First-principles data

low-density a-InGaZnO4 (ρ = 5.24 g/cm³), In atom (bonded to 4 O; to 5 O without the defect; 2.28 Å from the defect) at an O vacancy (charge 0; the missing O was bonded to 1 In, 1 Ga and 1 Zn; nearest metals Ga at 1.5 Å, Zn at 1.7 Å, In at 2.3 Å, Zn at 3.0 Å and Zn at 3.2 Å); DFT-r2SCAN (remark: such values missed their lab check, which had only other elements; a learned potential made the glass; the structure isn't a minimum in HSE06); quadrupole coupling constant C_Q of ¹¹⁵In 389 MHz; quadrupole asymmetry parameter η 0.47